Relaxed structures from a DFT study of these cases:
- an O vacancy with added H and F near the interface of orthorhombic Hf0.5Zr0.5O2(100) on amorphous SiO2
- an O vacancy near the interface of orthorhombic Hf0.5Zr0.5O2(100) on amorphous SiO2

They can include metastable forms and reference structures, such as a clean host or a free molecule. Learned potentials proposed many of the starting structures, and made any amorphous part.

A periodic cell (FHHf25O173Si37Zr25, charge +2), relaxed in HSE06:
262
Lattice="11.3069 0 0 0.0483 11.343 0 0 0 25.8547" pbc="T T T"
O 11.175 10.263 0.042
O 2.861 6.003 0.131
O 6.728 1.073 0.164
O 4.941 7.661 0.226
O 9.295 1.891 0.275
O 0.325 6.774 0.298
O 7.254 8.853 0.257
O 4.889 4.138 0.401
O 2.428 10.919 0.359
Zr 2.403 1.828 0.933
Zr 9.101 4.118 0.924
Hf 1.08 4.965 0.901
Hf 3.54 9.288 1.009
Zr 11.274 8.59 1.17
Hf 5.907 2.784 1.343
Zr 4.629 5.85 1.263
Zr 6.813 10.697 1.255
Hf 10.447 0.605 1.414
Hf 8.213 7.397 1.381
O 8.77 10.752 1.748
O 4.231 1.626 1.781
O 10.896 3.727 1.833
O 6.566 6.215 1.869
O 1.841 8.467 1.87
O 0.906 1.104 2.445
O 7.673 3.339 2.42
O 2.008 3.414 2.436
O 5.308 10.106 2.394
O 9.888 7.939 2.541
O 3.199 5.6 2.638
O 8.868 5.619 2.586
O 6.466 1.036 2.743
O 4.137 7.938 2.653
O 11.015 10.234 2.674
O 0.693 6.173 2.935
O 5.284 4.047 3.006
O 7.474 8.691 2.961
O 2.997 10.774 3.022
O 9.777 1.642 3.095
Zr 4.576 0.52 3.582
Zr 0.241 2.864 3.584
Zr 7.038 5.126 3.626
Zr 2.396 7.337 3.577
Zr 9.241 9.71 3.685
Hf 5.633 8.606 3.936
Hf 1.239 10.898 3.949
Hf 7.939 1.828 3.998
Hf 3.42 4.093 3.988
Hf 10.286 6.317 3.989
O 3.51 2.008 4.47
O 10.34 4.268 4.524
O 5.828 6.548 4.486
O 1.255 8.817 4.498
O 8.099 11.123 4.529
O 0.507 1.298 5.009
O 9.566 8.114 5.041
O 5.061 10.361 5.01
O 7.296 3.578 5.057
O 2.753 5.833 5.098
O 1.669 3.571 5.215
O 8.457 5.848 5.228
O 10.7 10.399 5.247
O 3.957 8.095 5.275
O 6.192 1.317 5.357
O 9.17 2.059 5.747
O 4.689 4.285 5.725
O 0.174 6.563 5.71
O 6.963 8.843 5.665
O 2.472 11.112 5.705
Zr 2.306 1.812 6.232
Zr 4.577 6.354 6.249
Zr 0.063 8.659 6.223
Zr 9.099 4.106 6.268
Zr 6.846 10.896 6.261
Hf 10.354 0.648 6.559
Hf 5.872 2.899 6.646
Hf 1.348 5.165 6.603
Hf 8.11 7.453 6.568
Hf 3.647 9.698 6.581
O 1.911 8.583 7.116
O 4.113 1.842 7.22
O 10.927 4.036 7.179
O 6.41 6.286 7.155
O 8.658 10.895 7.18
O 0.799 1.173 7.567
O 9.879 8.002 7.625
O 5.386 10.268 7.628
O 7.62 3.481 7.732
O 3.133 5.669 7.66
O 11.025 10.252 7.799
O 1.975 3.413 7.886
O 8.776 5.724 7.859
O 4.245 8.02 7.91
O 6.497 1.207 8.005
O 0.763 6.307 8.348
O 7.505 8.615 8.333
O 9.762 1.817 8.42
O 3.056 10.871 8.353
O 5.277 4.008 8.484
Zr 2.455 7.495 8.83
Zr 4.707 0.658 8.931
Zr 0.164 2.893 8.884
Zr 6.952 5.274 8.917
Zr 9.219 9.79 8.859
Hf 1.199 10.892 9.107
Hf 3.417 4.04 9.191
Hf 10.187 6.524 9.151
Hf 7.92 1.952 9.331
Hf 5.698 8.732 9.285
O 1.218 8.842 9.64
O 5.674 6.632 9.762
O 10.541 4.47 9.949
O 3.568 1.98 10.034
O 8.322 11.315 9.993
O 0.676 1.295 10.082
O 2.803 5.845 10.199
O 9.559 8.229 10.219
O 5.2 10.514 10.213
O 10.712 10.468 10.338
O 7.325 3.749 10.448
O 8.467 5.981 10.406
O 1.7 3.541 10.523
O 6.274 1.468 10.686
O 3.914 8.302 10.673
O 11.325 6.712 10.971
O 6.984 8.944 10.988
O 9.211 2.283 11.129
O 2.194 10.922 11.097
O 4.607 4.278 11.159
Hf 1.176 5.247 11.433
Zr 0.096 8.784 11.429
Zr 2.157 1.591 11.532
Zr 9.124 4.311 11.502
Zr 4.417 6.552 11.505
Hf 9.93 0.452 11.667
Zr 6.725 10.923 11.69
H 4.029 4.05 11.908
Hf 8.196 7.553 11.86
Hf 6.129 2.941 12.142
O 6.361 6.288 12.168
O 1.764 8.408 12.299
Hf 3.244 9.696 12.362
F 0.282 1.458 12.515
O 11.027 4.191 12.557
O 8.425 11.153 12.604
O 2.541 5.914 12.789
O 9.856 8.234 12.851
O 10.906 10.394 12.949
O 3.438 0.782 12.963
O 8.819 5.785 12.994
O 5.188 10.299 13.108
O 6.079 1.195 13.171
O 1.983 3.294 13.34
O 7.65 3.702 13.272
O 4.575 3.289 13.408
O 4.584 7.454 13.379
O 7.258 8.15 13.584
Si 6.125 7.045 13.651
Si 4.793 0.409 13.817
Si 0.485 3.806 13.934
Si 10.276 9.319 14.014
Si 7.954 5.067 14.194
O 2.709 9.813 14.277
Si 3.323 3.467 14.373
Si 2.286 6.003 14.446
O 0.831 5.239 14.607
O 6.581 5.829 14.652
O 11.077 2.671 14.752
O 0.249 8.729 14.778
O 3.356 4.941 15.022
O 9.133 9.594 15.112
O 2.354 7.369 15.237
Si 1.796 8.903 15.231
O 4.748 0.603 15.428
O 2.957 2.381 15.493
O 8.889 4.953 15.491
O 0.352 0.311 15.948
Si 11.085 1.804 16.128
Si 4.151 1.778 16.413
O 9.534 1.654 16.526
O 5.154 3.055 16.545
O 9.501 7.366 16.471
Si 9.151 8.952 16.622
O 1.677 9.532 16.73
Si 9.459 5.786 16.791
Si 0.468 10.531 17.148
O 0.591 2.697 17.203
O 10.86 5.086 17.181
O 7.548 3.038 17.409
O 7.725 9.133 17.405
O 10.367 9.734 17.363
Si 6.075 3.516 17.803
O 3.667 1.37 17.897
Si 8.782 2.138 17.869
Si 11.157 3.801 18.137
O 8.598 5.537 18.104
O 6.081 5.093 18.183
O 0.666 0.062 18.489
O 8.265 0.848 18.66
O 9.829 3.051 18.707
Si 7.048 8.892 18.889
Si 7.317 5.781 19.022
O 5.571 2.667 19.074
O 5.443 9.035 19.192
O 7.291 7.355 19.27
Si 4.241 1.807 19.377
O 0.767 4.241 19.36
O 1.296 6.84 19.665
O 0.659 9.35 19.917
O 7.777 9.925 19.891
Si 0.319 10.908 19.981
Si 8.535 11.338 20.01
O 4.656 0.479 20.16
O 10.079 11.088 20.284
O 3.299 2.647 20.404
O 7.477 5.054 20.446
Si 1.199 5.39 20.379
Si 1.556 8.189 20.526
O 3.103 8.641 20.451
Si 4.701 8.751 20.627
O 2.665 5.094 20.953
O 1.056 0.377 21.114
O 7.958 0.878 21.227
O 5.103 4.321 21.228
Si 3.588 3.887 21.442
O 5.242 7.41 21.358
Si 4.685 0.118 21.741
Si 6.601 4.591 21.718
O 0.195 5.489 21.65
O 5.067 9.895 21.719
O 0.979 7.95 22.028
O 7.24 3.23 22.279
O 3.277 0.376 22.433
Si 7.239 1.633 22.419
O 5.751 1.027 22.544
Si 1.702 0.611 22.558
Si 0.424 6.623 22.79
O 6.511 5.734 22.866
Si 5.491 6.992 22.9
O 3.372 3.647 23.036
O 1.397 2.091 23.144
O 4.105 6.676 23.657
O 10.38 6.75 23.664
O 1.201 10.896 23.669
O 8.084 1.362 23.783
O 1.604 6.256 23.819
O 6.197 8.192 23.757
Si 2.497 2.824 24.117
Si 2.824 6.944 24.633
O 3.298 1.73 24.98
O 2.666 8.469 25.15
Si 5.884 8.676 25.24
Si 1.118 11.092 25.249
Si 7.921 1.899 25.267
Si 10.176 6.438 25.251
O 1.849 3.564 25.473
O 10.666 4.791 25.51
O 7.434 3.4 25.634
O 5.21 10.101 25.622
O 0.575 1.215 25.779
O 8.633 5.893 25.824
O 9.672 7.979 25.847

A periodic cell (FHHf25O173Si37Zr25, charge +1, net moment 1 μB), relaxed in HSE06:
262
Lattice="11.3069 0 0 0.0483 11.343 0 0 0 25.8547" pbc="T T T"
O 9.674 7.981 -0.002
O 11.179 10.258 0.041
O 2.867 6.004 0.127
O 6.73 1.074 0.158
O 4.944 7.661 0.233
O 9.299 1.894 0.275
O 0.333 6.781 0.297
O 7.257 8.856 0.256
O 4.894 4.144 0.387
O 2.429 10.922 0.36
Zr 2.397 1.829 0.941
Zr 9.102 4.124 0.931
Hf 1.087 4.973 0.919
Hf 3.544 9.299 1.032
Zr 11.274 8.591 1.182
Hf 5.902 2.788 1.339
Zr 4.63 5.846 1.271
Zr 6.814 10.701 1.26
Hf 10.445 0.604 1.419
Hf 8.211 7.4 1.386
O 8.77 10.754 1.741
O 4.229 1.628 1.773
O 10.895 3.73 1.833
O 6.568 6.216 1.863
O 1.843 8.466 1.865
O 0.905 1.102 2.445
O 7.668 3.338 2.415
O 2 3.413 2.425
O 5.304 10.101 2.39
O 9.884 7.94 2.545
O 3.176 5.597 2.622
O 8.865 5.62 2.583
O 6.459 1.035 2.732
O 4.133 7.933 2.659
O 11.011 10.235 2.675
O 0.683 6.176 2.928
O 5.274 4.062 2.985
O 7.47 8.694 2.957
O 2.995 10.767 3.009
O 9.774 1.642 3.089
Zr 4.574 0.519 3.587
Zr 0.234 2.864 3.591
Zr 7.037 5.129 3.63
Zr 2.392 7.338 3.587
Zr 9.24 9.71 3.698
Hf 5.632 8.604 3.945
Hf 7.934 1.824 3.999
Hf 3.411 4.095 3.983
Hf 10.28 6.319 3.998
Hf 1.238 10.896 3.956
O 3.496 2.009 4.445
O 10.332 4.267 4.516
O 5.826 6.547 4.476
O 1.248 8.818 4.491
O 8.088 11.12 4.515
O 0.499 1.297 5.012
O 7.287 3.576 5.045
O 9.558 8.116 5.042
O 5.052 10.359 5.005
O 2.744 5.831 5.084
O 1.659 3.572 5.194
O 8.453 5.846 5.226
O 10.7 10.4 5.249
O 6.187 1.313 5.334
O 3.957 8.088 5.277
O 9.163 2.052 5.737
O 4.681 4.285 5.703
O 0.167 6.567 5.704
O 6.958 8.843 5.659
O 2.468 11.108 5.693
Zr 2.299 1.815 6.231
Zr 0.057 8.666 6.239
Zr 9.091 4.1 6.276
Zr 4.567 6.348 6.257
Zr 6.833 10.9 6.268
Hf 10.349 0.647 6.58
Hf 5.864 2.895 6.638
Hf 1.337 5.163 6.6
Hf 8.099 7.455 6.576
Hf 3.636 9.694 6.591
O 6.4 6.29 7.145
O 1.908 8.557 7.101
O 4.116 1.826 7.164
O 10.913 4.037 7.167
O 8.656 10.873 7.156
O 0.804 1.177 7.582
O 3.116 5.675 7.64
O 9.875 7.997 7.62
O 5.384 10.251 7.62
O 7.614 3.477 7.722
O 1.966 3.415 7.84
O 11.027 10.258 7.811
O 8.76 5.725 7.856
O 4.234 8.015 7.924
O 6.482 1.209 7.981
O 0.752 6.295 8.347
O 7.496 8.598 8.336
O 3.041 10.854 8.327
O 9.74 1.81 8.398
O 5.269 4.021 8.441
Zr 2.446 7.482 8.837
Zr 4.684 0.653 8.929
Zr 0.165 2.882 8.89
Zr 6.939 5.268 8.918
Zr 9.209 9.787 8.864
Hf 3.409 4 9.171
Hf 10.174 6.514 9.152
Hf 1.206 10.921 9.154
Hf 7.902 1.943 9.329
Hf 5.69 8.719 9.306
O 1.213 8.839 9.628
O 5.67 6.614 9.77
O 3.524 1.992 9.875
O 10.491 4.464 9.925
O 8.262 11.299 9.932
O 0.575 1.301 10.126
O 2.815 5.839 10.196
O 9.555 8.218 10.214
O 5.191 10.506 10.215
O 10.689 10.454 10.341
O 1.638 3.574 10.443
O 7.307 3.75 10.444
O 8.455 5.982 10.409
O 6.244 1.473 10.684
O 3.933 8.281 10.71
O 11.328 6.706 10.963
O 6.985 8.934 10.996
O 9.191 2.274 11.107
O 2.217 10.901 11.057
O 4.58 4.221 11.155
Hf 1.183 5.245 11.42
Zr 0.106 8.78 11.422
Zr 9.112 4.297 11.489
Zr 4.407 6.509 11.533
Zr 2.156 1.653 11.608
Hf 10.01 0.486 11.665
H 3.877 3.798 11.697
Zr 6.742 10.933 11.675
Hf 8.194 7.544 11.864
Hf 6.102 2.94 12.169
O 6.364 6.247 12.176
O 1.768 8.417 12.3
Hf 3.248 9.727 12.333
O 11.036 4.191 12.549
O 8.463 11.165 12.547
F 0.229 1.512 12.607
O 2.535 5.917 12.79
O 9.857 8.241 12.848
O 3.452 0.734 12.991
O 8.833 5.775 12.993
O 10.933 10.398 12.951
O 5.213 10.275 13.108
O 6.096 1.174 13.171
O 7.672 3.683 13.271
O 1.994 3.318 13.377
O 4.589 7.375 13.424
O 4.655 3.303 13.522
O 7.259 8.109 13.596
Si 6.135 6.993 13.665
Si 4.812 0.382 13.822
Si 0.489 3.832 13.938
Si 10.285 9.327 14.003
Si 7.981 5.043 14.19
O 2.715 9.816 14.27
Si 3.345 3.483 14.396
Si 2.284 6.017 14.445
O 0.817 5.274 14.602
O 6.61 5.791 14.671
O 11.074 2.728 14.796
O 0.245 8.74 14.791
O 3.337 4.956 15.051
O 9.137 9.601 15.103
O 2.35 7.379 15.245
Si 1.802 8.914 15.218
O 4.774 0.596 15.439
O 2.968 2.386 15.511
O 8.924 4.948 15.489
O 0.363 0.334 15.949
Si 11.097 1.827 16.141
Si 4.166 1.772 16.41
O 9.548 1.661 16.548
O 9.515 7.373 16.475
O 5.167 3.052 16.559
Si 9.162 8.96 16.611
O 1.685 9.546 16.724
Si 9.474 5.791 16.786
Si 0.477 10.544 17.137
O 0.601 2.7 17.236
O 10.872 5.097 17.204
O 7.56 3.05 17.423
O 7.737 9.138 17.403
O 10.372 9.751 17.356
Si 6.083 3.519 17.81
O 3.687 1.367 17.902
Si 8.792 2.15 17.883
O 8.6 5.546 18.094
Si 11.164 3.81 18.156
O 6.083 5.098 18.189
O 0.678 0.065 18.488
O 8.265 0.861 18.673
O 9.834 3.065 18.728
Si 7.06 8.897 18.886
Si 7.324 5.787 19.016
O 5.585 2.674 19.088
O 5.456 9.046 19.197
O 7.296 7.361 19.27
Si 4.253 1.812 19.379
O 0.774 4.248 19.38
O 1.315 6.849 19.675
O 0.662 9.354 19.92
O 7.796 9.925 19.89
Si 8.496 0 20.014
Si 0.33 10.915 19.979
O 4.666 0.486 20.168
O 10.09 11.104 20.285
O 3.31 2.652 20.407
O 7.485 5.061 20.443
Si 1.211 5.401 20.391
Si 1.567 8.2 20.532
O 3.113 8.659 20.457
Si 4.713 8.763 20.632
O 2.675 5.099 20.965
O 1.068 0.379 21.116
O 7.96 0.869 21.238
O 5.11 4.327 21.235
Si 3.596 3.889 21.45
O 5.25 7.42 21.361
Si 4.692 0.127 21.749
Si 6.611 4.598 21.717
O 0.202 5.505 21.657
O 5.082 9.905 21.725
O 0.985 7.964 22.032
O 7.253 3.235 22.271
O 3.282 0.378 22.437
Si 7.247 1.639 22.425
Si 1.707 0.615 22.564
O 5.755 1.04 22.551
Si 0.432 6.638 22.799
O 6.523 5.742 22.862
Si 5.498 6.998 22.904
O 3.378 3.645 23.041
O 1.4 2.098 23.141
O 4.112 6.676 23.656
O 10.387 6.761 23.669
O 1.203 10.9 23.671
O 8.093 1.37 23.785
O 1.616 6.268 23.817
O 6.198 8.197 23.762
Si 2.496 2.828 24.125
Si 2.835 6.952 24.64
O 3.294 1.729 24.98
O 2.68 8.477 25.149
Si 5.882 8.679 25.249
Si 7.925 1.903 25.272
Si 10.182 6.442 25.258
Si 1.12 11.091 25.254
O 1.849 3.569 25.476
O 10.671 4.798 25.516
O 7.437 3.405 25.629
O 5.21 10.105 25.625
O 0.572 1.214 25.777
O 8.635 5.897 25.822

A periodic cell (FHHf25O173Si37Zr25), relaxed in HSE06:
262
Lattice="11.3069 0 0 0.0483 11.343 0 0 0 25.8547" pbc="T T T"
O 9.682 7.991 0.035
O 11.201 10.258 0.062
O 6.744 1.06 0.16
O 2.88 6.004 0.187
O 4.949 7.646 0.247
O 9.31 1.876 0.27
O 0.334 6.783 0.346
O 7.26 8.848 0.263
O 4.907 4.143 0.406
O 2.45 10.927 0.395
Zr 2.409 1.836 0.967
Zr 9.107 4.123 0.951
Hf 1.087 4.971 0.957
Hf 3.554 9.296 1.074
Zr 11.286 8.599 1.219
Zr 4.645 5.838 1.315
Zr 6.827 10.695 1.284
Hf 10.453 0.605 1.445
Hf 5.913 2.781 1.357
Hf 8.22 7.403 1.415
O 4.238 1.624 1.795
O 10.9 3.711 1.849
O 8.784 10.749 1.756
O 6.584 6.213 1.883
O 1.849 8.466 1.903
O 7.68 3.331 2.427
O 2.006 3.413 2.443
O 5.311 10.099 2.413
O 0.919 1.098 2.478
O 8.879 5.613 2.593
O 9.897 7.935 2.577
O 6.473 1.028 2.738
O 3.2 5.594 2.675
O 4.143 7.926 2.671
O 11.018 10.237 2.703
O 0.698 6.151 2.95
O 5.285 4.052 2.998
O 7.477 8.699 2.967
O 9.783 1.634 3.108
O 3.004 10.756 3.05
Zr 4.589 0.52 3.623
Zr 0.246 2.854 3.622
Zr 2.409 7.332 3.626
Zr 7.048 5.123 3.655
Zr 9.256 9.7 3.735
Hf 7.941 1.816 4.021
Hf 3.417 4.083 4.023
Hf 10.294 6.304 4.024
Hf 5.639 8.6 3.969
Hf 1.245 10.889 3.998
O 3.494 1.996 4.474
O 10.334 4.247 4.529
O 5.826 6.543 4.479
O 1.248 8.805 4.515
O 8.093 11.11 4.534
O 5.052 10.35 5.031
O 0.499 1.295 5.059
O 7.293 3.563 5.056
O 2.744 5.823 5.129
O 9.563 8.101 5.064
O 1.669 3.56 5.225
O 8.465 5.829 5.226
O 6.178 1.297 5.321
O 3.944 8.084 5.271
O 10.707 10.385 5.285
O 4.684 4.275 5.704
O 0.172 6.541 5.72
O 6.963 8.833 5.667
O 2.453 11.101 5.732
O 9.163 2.027 5.758
Zr 2.288 1.812 6.291
Zr 9.103 4.085 6.299
Zr 4.563 6.353 6.283
Zr 0.066 8.639 6.279
Zr 6.841 10.893 6.282
Hf 10.356 0.641 6.634
Hf 5.849 2.886 6.646
Hf 8.111 7.435 6.593
Hf 3.619 9.682 6.618
Hf 1.347 5.146 6.658
O 6.413 6.264 7.114
O 1.906 8.552 7.131
O 4.123 1.756 7.175
O 10.933 3.993 7.18
O 8.666 10.848 7.186
O 9.882 7.972 7.648
O 5.379 10.239 7.639
O 0.818 1.153 7.661
O 7.616 3.441 7.712
O 3.134 5.667 7.692
O 8.76 5.701 7.843
O 11.035 10.235 7.845
O 6.507 1.151 7.943
O 1.98 3.403 7.908
O 4.242 7.987 7.875
O 0.743 6.285 8.342
O 7.506 8.587 8.321
O 9.762 1.764 8.417
O 5.246 3.98 8.391
O 3.03 10.833 8.375
Zr 4.729 0.635 8.918
Zr 6.928 5.235 8.909
Zr 2.473 7.454 8.895
Zr 9.228 9.739 8.878
Zr 0.176 2.888 8.959
Hf 10.195 6.424 9.191
Hf 1.194 10.877 9.216
Hf 7.902 1.945 9.32
Hf 3.417 4.093 9.303
Hf 5.686 8.689 9.278
O 5.678 6.61 9.682
O 1.205 8.811 9.667
O 10.313 4.364 9.83
O 3.548 1.988 9.946
O 8.286 11.283 9.995
O 2.719 5.849 10.241
O 9.581 8.163 10.232
O 5.133 10.462 10.214
O 0.591 1.27 10.257
O 7.279 3.725 10.397
O 8.407 5.974 10.407
O 10.682 10.397 10.382
O 1.632 3.563 10.54
O 6.154 1.463 10.582
O 3.872 8.211 10.566
O 6.962 8.932 10.942
O 4.637 4.314 11.02
O 11.31 6.564 11.015
O 9.088 2.206 11.053
O 2.289 10.906 11.126
Zr 0.097 8.678 11.445
Zr 2.277 1.646 11.474
Zr 9.028 4.267 11.489
Zr 4.426 6.413 11.455
Zr 6.632 10.957 11.637
Hf 9.754 0.379 11.672
Hf 1.188 5.207 11.844
Hf 8.208 7.573 11.848
Hf 5.893 3.072 12.089
O 6.365 6.362 12.155
O 1.776 8.309 12.308
Hf 3.319 9.533 12.324
O 10.895 3.826 12.424
O 8.334 10.927 12.579
H 0.653 1.365 12.741
O 2.934 5.84 12.799
O 9.861 8.281 12.872
O 3.472 0.995 12.966
O 8.799 5.805 12.981
O 10.929 10.466 12.956
O 6.073 1.276 13.089
O 1.882 3.238 13.141
O 5.146 10.401 13.086
O 7.455 3.822 13.207
O 4.602 7.721 13.198
F 9.985 1.738 13.37
Si 0.174 2.651 13.387
O 4.503 3.43 13.523
O 7.275 8.253 13.548
Si 6.089 7.21 13.578
O 0.723 5.828 13.732
Si 4.796 0.525 13.783
Si 10.306 9.381 14.013
Si 7.828 5.156 14.139
O 2.72 9.859 14.207
Si 3.1 3.482 14.301
Si 2.193 6.104 14.294
O 6.49 5.995 14.614
O 0.281 8.803 14.788
O 0.185 2.735 14.965
O 2.82 4.853 15.107
O 9.185 9.639 15.148
O 2.444 7.417 15.173
Si 1.849 8.928 15.181
O 4.801 0.696 15.402
O 2.889 2.34 15.432
O 8.716 4.993 15.475
O 0.392 0.301 16.055
Si 11.198 1.819 16.248
Si 4.122 1.86 16.346
O 9.537 7.359 16.434
O 9.6 1.744 16.517
O 5.07 3.177 16.528
Si 9.216 8.944 16.626
Si 9.423 5.773 16.722
O 1.768 9.509 16.71
O 10.806 4.998 17.069
Si 0.555 10.471 17.183
O 7.503 3.071 17.309
O 7.791 9.128 17.426
O 10.447 9.677 17.405
O 0.599 2.627 17.454
Si 6.049 3.586 17.746
Si 8.743 2.197 17.807
O 3.681 1.424 17.851
O 8.629 5.599 18.102
Si 11.085 3.824 18.168
O 6.104 5.159 18.154
O 8.184 0.907 18.588
O 0.879 11.271 18.553
O 9.722 3.117 18.721
Si 7.08 8.922 18.896
O 5.568 2.745 19.039
Si 7.339 5.822 19.009
O 5.466 9.063 19.187
Si 4.247 1.862 19.324
O 7.311 7.391 19.317
O 0.629 4.367 19.394
O 1.296 6.914 19.732
Si 8.461 0.086 19.947
O 7.787 9.99 19.883
Si 0.312 10.929 20.023
O 4.677 0.542 20.123
O 0.522 9.353 20.152
O 10.071 11.247 20.152
O 3.299 2.68 20.372
O 7.468 5.073 20.427
Si 1.162 5.455 20.417
O 3.083 8.761 20.421
Si 1.561 8.243 20.616
Si 4.69 8.813 20.611
O 2.627 5.096 20.955
O 0.997 0.426 21.171
O 7.954 0.955 21.189
O 5.081 4.364 21.224
Si 3.57 3.902 21.435
O 5.173 7.464 21.369
Si 4.685 0.182 21.705
Si 6.584 4.633 21.701
O 0.186 5.546 21.708
O 5.075 9.959 21.691
O 1.123 7.94 22.15
O 7.227 3.283 22.283
O 3.271 0.433 22.387
Si 7.241 1.684 22.406
O 5.751 1.078 22.52
Si 1.699 0.645 22.589
O 6.5 5.792 22.832
Si 0.469 6.636 22.874
Si 5.459 7.032 22.904
O 3.367 3.645 23.029
O 1.387 2.118 23.182
O 4.093 6.676 23.675
O 10.413 6.797 23.717
O 1.246 10.911 23.701
O 8.082 1.396 23.767
O 6.161 8.228 23.763
O 1.619 6.204 23.905
Si 2.504 2.843 24.146
Si 2.838 6.941 24.694
O 3.304 1.738 24.992
O 2.673 8.468 25.187
Si 7.932 1.897 25.273
Si 10.191 6.452 25.299
Si 5.877 8.677 25.27
Si 1.144 11.094 25.285
O 1.866 3.578 25.502
O 10.679 4.804 25.541
O 7.449 3.398 25.643
O 5.207 10.1 25.657
O 0.591 1.215 25.806
O 8.643 5.902 25.84
